DFT results

When Sr3Pd3Au (space group C2/m) is calculated with r2SCAN, the ΔEf is -0.63 eV per atom.

When MnPS4 (space group C2/m) is calculated with r²SCAN+rVV10, the ΔEf is -0.47 eV per atom.